DFT results

According to r2SCAN+rVV10, a surface Ru atom (bonded to H and 9 Ru, and to Si of the adsorbate; 1.2 Å below the adsorbate-free surface's top heavy atom) beside intact adsorbed SiH2(NMe2)2 on O-precovered Ru(0001) (0.25 ML, hcp sites, 2×2) (adsorption density 0.99 nm⁻²) (remark: at best metastable, as a reacted form is lower; a bond of the surface opens) has a bond length Ru-H of 1.69 Å, a shortest bond length Ru-Ru of 2.58 Å, a longest bond length Ru-Ru of 2.81 Å and a bond length Ru-Si (to the adsorbate) of 2.64 Å.